Simulation summary

## tetragonal ordered In0.5Al0.5Zr3 (P4/mmm)
DFT (r2SCAN) results
formation energy: -0.32 eV/atom